Calculated properties

Task: estimate the HISS result for NbMo₄Pt₂Al [P4̄m2].
Answer: density of states within about 0.2 eV of the Fermi energy 0.601 states/eV per atom